Calculated properties

Compound & Symmetry & Case & Functional & Remark & Result \\
\hline
amorphous 2:1:2 indium-gallium-zinc oxide & - & Zn atom (bonded to 5 O at 1.98 to 2.25 Å), sample 6, generated by quenching, no defect introduced & r2SCAN with semicore states & such values missed their lab check; a learned potential made the glass & quadrupole coupling C_Q of ⁶⁷Zn 15.6 MHz \\
amorphous 1:1:2 indium-gallium-zinc oxide & - & O atom (bonded to 2 In and 2 Zn at 1.97 to 2.17 Å), sample 7, generated by quenching, no defect introduced & LAK on r2SCAN geometries & such values missed their lab check; a learned potential made the glass; the sign means little, as η is near 1 & quadrupole coupling C_Q of ¹⁷O -1.53 MHz \\
wurtzite aluminum nitride & P63mc, hexagonal & H_i–Y_Al, charge +1, atom: N with 1 H at 1.02 Å, 3 Al at 1.95 to 1.98 Å and 1 Y at 2.21 Å, 1.0 Å from the defect & r2SCAN ΔSCF & such values missed their lab check & core-level N 1s binding-energy shift (relative to the perfect crystal) 1.97 eV; initial-state part of the N 1s shift (relative to the perfect crystal) 1.80 eV; final-state (screening) part of the N 1s shift (relative to the perfect crystal) 0.17 eV \\
uncovered (111) face of copper & - & surface Cu atom (bonded to 9 Cu, and to N of the adsorbate; 0.1 Å above the adsorbate-free surface's top heavy atom; one of 3 alike) beside the adsorbed product of the step NMe2* → NMe* + CH3* (earlier: NMe2 is adsorbed alone), θ = 1.14 nm⁻² & r2SCAN+rVV10 & the product may have lower forms & shortest bond length Cu-Cu 2.45 Å; longest bond length Cu-Cu 2.64 Å; bond length Cu-N (to the adsorbate) 1.90 Å \\
bare monoclinic HfO2(001) & - & ordered monolayer of the carboxylic acid C12H25NO2 (R-COOH → RCOO* + H*, R = 11-aminoundecyl, H* on a surface anion), 2.53 molecules per nm², 2 per cell & optB88-vdW on rev-vdW-DF2 geometries & not checked against measurements; the surface may rebuild to a lower form; includes a rearrangement of the surface & reaction energy per molecule (from the uncoated surface and the gas, negative if favourable) -3.87 eV \\
amorphous In-Ga oxide (In:Ga = 2:1) & - & O atom (bonded to 2 In and 1 Ga; 3.87 Å from the defect) at interstitial H (charge +1; as a hydroxyl; nearest metals Ga at 2.4 Å, In at 2.6 Å, Ga at 2.7 Å, In at 2.7 Å and Ga at 2.8 Å) & HSE06 on r2SCAN geometries & such values missed their lab check; a learned potential made the glass & quadrupole coupling C_Q of ¹⁷O 6.00 MHz \\
orthorhombic molybdenum mononitride & Pnma, orthorhombic & point defect B_i, most stable site: B substituting for N with the N atom pushed out, B with 1 N neighbours, N atoms relaxed off their lattice sites & r2SCAN meta-GGA & rough, from a coarse k-mesh & relaxation volume 12.3 Å³ \\
triclinic Ge4SeS3 & P-1, triclinic & point defect Sn_S, ordered compound, not a random alloy, Wyckoff site 2i, 3 × Ge at d_avg = 2.43 Å & DD-RSH-CAM & this charge state isn't settled & distance from the Sn atom to its nearest neighbour, Ge (charge +3) 2.73 Å; displacement of the Sn atom from the lattice site (charge +3) 1.76 Å; distance from the Sn atom to its nearest neighbour, Ge (charge 0) 2.68 Å; displacement of the Sn atom from the lattice site (charge 0) 0.06 Å; distance from the Sn atom to its nearest neighbour, Ge (charge -1) 2.68 Å; displacement of the Sn atom from the lattice site (charge -1) 0.20 Å \\
ZnO in the P63mc structure containing 5.9×10²⁰ scandium impurities per cubic centimeter on 1.39% of the zinc lattice positions & - & non-SOC calculation, ordered array of neutral impurities, host at its undoped r2SCAN lattice constants & TASK on r2SCAN geometries & not checked against measurements & dopant scattering potential for electrons (rms matrix element times cell volume, between states 0.40 Å⁻¹ apart and 0.54 eV from the band edge) 27 eV Å³ \\
Al diffusion along the Σ7 (21-30)[0001] symmetric tilt grain boundary in hcp Ru & - & - & r2SCAN meta-GGA & this method missed its lab check & migration barrier of the pair of substitutional Al and a vacancy on Ru sites (along [4-510]) 2.58 eV; migration barrier of the Al interstitial or interstitialcy (along [0001]) 1.07 eV \\
bare Al(111) & - & ordered monolayer of the thiol C6HF5S (R-SH → RS* + ½ H2, R = pentafluorophenyl), 2.9 molecules per nm², 1 per cell & r2SCAN+rVV10 on rev-vdW-DF2 geometries & this kind of calculation missed its lab check; such changes were mostly too negative; a thicker slab binds a little more weakly & change in work function on coating 0.54 eV \\
cassiterite (tin dioxide) & - & point defect Ir_Sn, charge +1, spin 1, about D2h symmetry, nucleus: Sn with 6 O at 2.05 to 2.09 Å, 3.21 Å from the atom with the most spin, mean of 2 alike & PBEsol on HSE06 geometries & the isotropic part lacks core polarization & isotropic ¹¹⁹Sn hyperfine coupling a 90.2 MHz; axial ¹¹⁹Sn hyperfine coupling b (A∥ = a + 2b) 0.90 MHz \\
S on Si's site near the interface of SiO2 on Si0.75Ge0.25(001) strained to Si & - & 3.9 Å into the Si0.75Ge0.25 from interface 1 & r2SCAN meta-GGA & one site in one model; one charge is only metastable; the same calculation in HSE06 missed its lab check & transition level above valence band of Si0.75Ge0.25 (+2/+1) -0.30 eV \\
Ag(111)-supported Re4 cluster & - & most stable cluster geometry obtained, surface reaction not included & r2SCAN+rVV10 & this method missed its lab check & binding energy per atom against isolated adatoms (positive if bound) 2.51 eV; energy to detach one atom as an isolated adatom 3.80 eV; energy per atom relative to the bulk metal 3.23 eV; binding energy per atom against free atoms (positive if bound) 4.73 eV; energy to split into adsorbed clusters of 2 and 2 atoms 4.70 eV \\
4H-silicon carbide & P63mc, hexagonal & Mg_Si–B_Si, 4H polytype, charge -2, spin 1/2, on the quasi-cubic site of Si and the quasi-cubic site of Si, about C1 symmetry, nucleus: Mg with 4 C at 2.07 to 2.20 Å, part of the defect, 2.2 Å from the atom with the most spin & HSE06 hybrid DFT & - & quadrupole coupling eQVzz/h of ²⁵Mg 14.4 MHz; field-gradient asymmetry η 0.17; net spin on the atom (in its Voronoi cell) 0.063 electrons; net p spin on the atom (in its PAW sphere) 0.017 electrons; net d spin on the atom (in its PAW sphere) 0.006 electrons \\
In_P near the pseudomorphic In0.5Ga0.5As/InP(001) heterointerface & - & 2.1 Å from interface 1 on the InP side, site with 4 In neighbors & HSE06 hybrid DFT & one site in one model; this method missed its lab check & effective correlation energy U (charge +1) 0.30 eV; effective correlation energy U (charge 0) 0.34 eV; effective correlation energy U (charge -1) 0.40 eV \\
Re & P63/mmc & dissolved Pt & PBEsol on r2SCAN geometries & the same calculation in r2SCAN missed its lab check on differences between solutes & equilibrium activation energy of diffusion by vacancies, from its most stable site 5.70 eV \\
Ga2O3 with an amorphous structure & - & O atom (neighbours Ga at 1.83 Å (which has 4 O), Ga at 1.88 Å (5 O), Ga at 2.03 Å (5 O)), sample 5, generated by quenching, no defect introduced & LAK ΔSCF on r2SCAN geometries & not checked against measurements; a learned potential made the glass & core-level O 1s binding-energy shift (relative to its element's mean in the defect-free film) -0.22 eV \\
MgCl2(10-14) slab & - & ligand transfer Cl* + Si(CH3)3(NMe2) → NMe2* + SiCl(CH3)3, which hands NMe2 to a top Mg atom (originally bonded to 5 Cl), lateral cell area of 1.56 nm² & r2SCAN+rVV10 & - & N-Mg distance at the transition state (a bond that the reaction forms) 2.02 Å; Si-Cl distance at the transition state (a bond that the reaction forms) 2.29 Å; Si-N distance at the transition state (a bond that the reaction breaks) 2.85 Å; Cl-Mg distance at the transition state (a bond that the reaction breaks, shorter of two) 2.54 Å; Cl-Mg distance at the transition state (a bond that the reaction breaks, longer of two) 2.64 Å; lower bound on the transition state's imaginary frequency 94 cm-1 \\
the gas-phase oxidative addition Rh(hfac)(CO)2 + H2 → RhH2(hfac)(CO)2 & - & hfac: hexafluoroacetylacetonate & ωB97M-V//ωB97X-D3(BJ) & this method missed its lab check on transition metals' reaction enthalpies & reaction enthalpy at 298 K 24.7 kJ/mol; Gibbs energy of reaction at 100 °C and 1 bar 67.9 kJ/mol; Gibbs energy of reaction at 200 °C and 1 bar 80.1 kJ/mol; Gibbs energy of reaction at 300 °C and 1 bar 92.4 kJ/mol; Gibbs energy of reaction at 400 °C and 1 bar 104.8 kJ/mol \\
N2O* dissociation to NO* and N* on the Ir(111) surface at a Cp precoverage of 1.9 nm⁻² & - & simulation cell of 1.61 nm² in the surface plane & RPBE//rev-vdW-DF2 & the layer has a lower arrangement that the search missed; the barrier may be too high, as the path starts above the reactants' lowest state; counts from the reactant's rearranged layer; the top may be too high, as its layer is in a higher form than the reactant's & reverse activation barrier from the separately adsorbed products 1.34 eV; energy of the transition state relative to the gas-phase reactant 0.53 eV \\
N on O's site near the interface of SiO2 on Si(001) & - & 0.3 Å on the Si side of interface 2, site bonded to 2 Si atoms & HSE06 hybrid DFT & one site in one model; includes a wider rearrangement of the stack; its depth differs with its charge; this method missed its lab check & transition level above valence band of Si (+1/0) 0.11 eV; transition level below conduction band of Si (+1/0) 1.02 eV; transition level above valence band of amorphous SiO2 (+1/0) 3.97 eV; transition level below conduction band of amorphous SiO2 (+1/0) 3.50 eV \\
rhodium adatom on platinum (111) & - & - & DFT (PBEsol) & the same calculation in r2SCAN+rVV10 missed its lab check on barriers & hopping diffusion barrier in the easiest direction 0.247 eV \\
Ga at the Σ13 (510)[001] symmetric tilt grain boundary in bcc Mo & - & site of lowest segregation energy, one solute atom per 0.76 nm² & r2SCAN meta-GGA & - & shortest Ga-Mo distance from the solute 2.55 Å; Bader charge of the Ga solute -0.36 e; Voronoi volume of the Ga solute 15.8 Å³ \\